First-principles data

Formula & Case & Functional & Remark & Result \\
\hline
Si–N bond scission by NH$_{4}$⁺/HF$_{2}$⁻ in water for the Si(NHSiH$_{3}$)F$_{2}$-NHSiH$_{3}$ cluster model of silicon nitride & 3 further explicit waters, etchant at 1 mol/L, its parts already together, associative path & r2SCAN-D4/SMD//B3LYP-D4 & this method missed its lab check & Gibbs free energy change for forming the third intermediate (adduct) from the isolated reactants at 25 °C -37.2 kJ mol⁻¹; G$_{rel}$ of the 4th intermediate (adduct, 25 °C, separated reactants as reference) -37.1 kJ mol⁻¹; ΔG‡ of TS4 (Si–N bond scission) measured from the separated reactants at 25 °C -22.5 kJ mol⁻¹; ΔG of the product complex vs. separated reactants (25 °C) -50.0 kJ mol⁻¹ \\
acid hydrolysis of the Si–O bond in the SiO$_{2}$ cluster model Si(OH)$_{2}$F-OSi(OH)$_{3}$ by aqueous H$_{3}$O⁺ & 1 further explicit water, etchant at 1 mol/L, associative path & DLPNO-CCSD(T)/CBS//B3LYP-D4 plus ωB97M-V/SMD solvation & this method missed its lab check; with so few waters the separated reactants lie too high, so the etchant seems too reactive & Gibbs free energy change for forming the third intermediate (adduct) from the isolated reactants at 25 °C 92.8 kJ mol⁻¹; ΔG of the product complex vs. separated reactants (25 °C) 51.8 kJ mol⁻¹ \\